Computed values

DFT-r2SCAN predicts that CdPt3O6 (space group Cmmm, #65) has a density of 11.23 g/cm³, an energy above competing phases of -60 meV/atom and a cohesive energy of 4.35 eV/atom. DFT-r2SCAN predicts that Li4MgHf15N20 (space group P4/m) has a density of 11.27 g/cm³, an energy above competing phases of 18 meV/atom, a cohesive energy of 6.79 eV/atom and a states at Fermi level of 0.12 per eV per atom. r2SCAN+rVV10 predicts that hexagonal W2N3 has a density of 12.22 g/cm³, an energy above competing phases of 380 meV/atom, a cohesive energy of 6.48 eV/atom and a states at Fermi level of 0.37 per eV per atom. r2SCAN+rVV10 gives Li4RuH6 (space group R-3c, #167) a density of 2.43 g/cm³, an energy above competing phases of -65 meV/atom and a cohesive energy of 2.96 eV/atom. DFT-r2SCAN gives ZnThF6 (space group R-3m, #166) a density of 7.24 g/cm³, an energy above competing phases of 166 meV/atom and a cohesive energy of 5.16 eV/atom. r2SCAN+rVV10 predicts that Ag3Cd3Ga11Te20 (space group R3, #146) has a density of 5.85 g/cm³, an energy above competing phases of 35 meV/atom and a cohesive energy of 2.98 eV/atom. r2SCAN+rVV10 gives HfBi6Te2 (space group P-3m1, #164) a density of 8.94 g/cm³, an energy above competing phases of 56 meV/atom, a cohesive energy of 3.27 eV/atom and a states at Fermi level of 0.244 per eV per atom. As measured, Sc2Te3 (phase not stated) has a density of 5.29 g/cm³. optB86b-vdW gives Sc2Te3 (space group C2/m, #12) a density of 5.39 g/cm³, an energy above competing phases of 129 meV/atom and a states at Fermi level of 0.26 per eV per atom. DFT-r2SCAN predicts that BaSrTe2 (space group R-3m, #166) has a density of 4.89 g/cm³, an energy above competing phases of 7 meV/atom and a cohesive energy of 4.17 eV/atom. DFT-r2SCAN gives SrAu2Sn2 (space group I4/mmm) a density of 9.32 g/cm³, a cohesive energy of 3.55 eV/atom and a states at Fermi level of 0.324 per eV per atom. DFT-PBEsol predicts that Ni3ZnInGa (space group P-6m2, #187) has a density of 8.06 g/cm³ and a states at Fermi level of 0.40 per eV per atom. DFT-r2SCAN gives Fe7Sn (space group Im-3m, #229) a density of 8.25 g/cm³, an energy above competing phases of 73 meV/atom, a cohesive energy of 4.42 eV/atom and a states at Fermi level of 0.47 per eV per atom.